Calculations on Au2ThAg2Se4 in #12 with DFT (PBEsol) yield a K0 of 64 GPa.
Calculations on AlGa3N3Sb in #156 with DFT-LDA yield an average volume per atom of 14.7 Å³ per atom.